Simulation summary

## Ir7Hg in Fm-3m, -1.5% biaxial strain in the (111) plane
BLYP results
DOS within ~0.2 eV of EF: 1.012 states/eV per atom

## TiNiGa in P-62m
WC results
DOS within ~0.2 eV of EF: 0.620 states/eV per atom

## Ga2Pt4ScTa in P-6m2, no. 187, P = 3 GPa
optB88-vdW results
DOS within ~0.2 eV of EF: 0.455 states/eV per atom

## Co2PdAl4 in Imm2
vdW-DF-cx results
DOS within ~0.2 eV of EF: 0.507 states/eV per atom